Simulation summary

In₂Nb₆VCl₁₈ in R-3 | HSE06 | computed band gap Eg 1.1 eV
C₁₄H₁₀N₂O₉Zn in C2/c | r²SCAN+rVV10 | computed band gap Eg 3.1 eV
Ti₂OF₅ in P3₂21 | HSE06 | computed band gap Eg 1.3 eV
Li2Ag3PuO6 in C2/m | HSE06 | computed band gap Eg 1.8 eV
CaY₃Se₄ in Cmmm | r2SCAN | computed band gap Eg 0.0 eV
HgIn4P4S in R3m | HSE06 | computed band gap Eg 1.2 eV
KCrF₃ in P4/mmm | r²SCAN+U | computed band gap Eg 1.7 eV
Ag₄GeO₄ in P-1 | HSE06 | computed band gap Eg 1.0 eV
PbMnTeO₆ in P312 | HSE06 | computed band gap Eg 2.6 eV
Na₄PdIn₃O₈ in C2/m | HSE06 | computed band gap Eg 2.2 eV
LiCa₂IO₆ in P2₁/c | HSE06 | computed band gap Eg 5.0 eV
K3Li2CuF9 in P-3m1 | r2SCAN | computed band gap Eg 0.0 eV
Li₁₁GeAs₅ in Cm | HSE06 | computed band gap Eg 0.2 eV
CaZnMn₃Si₅O₁₅ in P-1 | HSE06 | computed band gap Eg 4.3 eV
EuNpO4 in C2/c | r2SCAN | computed band gap Eg 0.1 eV
CsMgPdF₅ in Imma | r2SCAN | computed band gap Eg 1.3 eV
C₅H₅Br₂N in Pca2₁ | r²SCAN+rVV10 | computed band gap Eg 2.8 eV
FrLiZnPo2 in I-4m2 | HSE06 | computed band gap Eg 1.3 eV
CaLaFeSbO6 in P1 | HSE06 | computed band gap Eg 2.7 eV
C₂₆H₁₈F₈N₄O₈ in P-1 | r²SCAN+rVV10 | computed band gap Eg 3.5 eV
(H₃O)Fe(H₅O₂)F₅·2H₂O in Pc | r²SCAN+U+rVV10 | computed band gap Eg 3.9 eV
Rb₂Li₂PaTe₄ in C2/m | HSE06 | computed band gap Eg 2.2 eV
Au₃O₄ in P2₁/c | HSE06 | computed band gap Eg 0.0 eV
ordered Cs₀.₅Na₀.₅NpCl₄ in C2/m | HSE06 | computed band gap Eg 3.6 eV
ordered Cs₀.₅Rb₀.₅HCl₂ in I422 | HSE06 | computed band gap Eg 6.8 eV
CuNi₂TeO₆ in P1 | HSE06 | computed band gap Eg 3.0 eV
Na₂ZnF₅ in Immm | HSE06 | computed band gap Eg 0.4 eV
Sr₆Ga₃O in Cmc2₁ | r2SCAN | computed band gap Eg 0.0 eV
W2AlGe3 in P4mm | r2SCAN | computed band gap Eg 0.0 eV
La₃BiO₄Br₄ in Pmm2 | HSE06 | computed band gap Eg 4.5 eV
Mn(NH₂)₂F₂ in C2/m | HSE06 | computed band gap Eg 3.1 eV
Pd₂AgAu in I4/mmm | HSE06 | computed band gap Eg 0.0 eV